{"compound": "cubic LaRu4Sb12", "space_group": "No. 204", "method": "BEEF-vdW", "lattice constant a [Å]": 9.452, "experimental value": "a = 9.274 Å (filled skutterudite, Sb flux grown)"}
{"compound": "tetragonal bismuthyl iodide", "space_group": "No. 129", "method": "revPBE", "remark": "it relaxed far from the starting structure", "theoretical band gap [eV]": 1.50, "experimental value": "band gap = 1.73 eV"}